Computed values

bare TiN(100), surface Ti atom (bonded to 5 N, and to O of the adsorbate; 0.1 Å above the adsorbate-free surface's top heavy atom; one of 2 alike) beside the adsorbed product of the step MoO2Cl* → MoO2* + Cl* (earlier: MoO2Cl2 dissociates at its bond to Cl), coverage 0.86 per nm²
functional: r2SCAN ΔSCF on r2SCAN+rVV10 geometries
remark: its lab check passed, but had no case like this; the product may have lower forms
core-level Ti 2p3/2 binding-energy shift (relative to the substrate's own line): 0.47 eV
initial-state part of the Ti 2p3/2 shift (relative to the substrate's own line): 0.53 eV
final-state (screening) part of the Ti 2p3/2 shift (relative to the substrate's own line): -0.06 eV

clean C54-TiSi2(001) slab, surface Ti atom (bonded to 8 Si, and to O of the adsorbate; 0.2 Å above the adsorbate-free surface's top heavy atom) beside intact adsorbed OH, coverage 0.64 × 10¹⁴ cm⁻²
functional: r2SCAN ΔSCF on r2SCAN+rVV10 geometries
remark: its lab check passed, but had no case like this; the thin slab distorts; the surface is metastable, as it has a lower form
core-level Ti 2p3/2 binding-energy shift (relative to the substrate's own line): 1.11 eV
initial-state part of the Ti 2p3/2 shift (relative to the substrate's own line): 1.31 eV
final-state (screening) part of the Ti 2p3/2 shift (relative to the substrate's own line): -0.20 eV